First-principles data

rev-vdW-DF2 gives Rh(CO)$_3$ on the (111) surface of rhodium a minimum Rh-Rh bond length between adsorbate and surface of 2.55 Å, a d(C_ads–Rh_surf), shortest of 1.94 Å, a maximum Rh-C bond length within the adsorbate of 2.02 Å, a maximum C-O bond length within the adsorbate of 1.24 Å and an internal Rh-O bond length of the adsorbate of 2.23 Å.